Calculated properties

BaZnSn (P63/mmc), (10-10) surface, ending in Zn (out of ZnSn) over Sn (out of ZnSn) and 2 Ba by r²SCAN → vacuum work function 3.21 eV
YNiB4 (I4/mmm), (101) surface, ending in NiB2 over Y by r²SCAN → vacuum work function 3.25 eV
NdPd2Si2 (I4/mmm), (103) slab, Pd termination above Si by r²SCAN → vacuum work function 3.94 eV
Mg3Mo2Al18 (Fd-3m), (110) surface, ending in Mg2MoAl4 over 3 Al by r²SCAN → vacuum work function 4.17 eV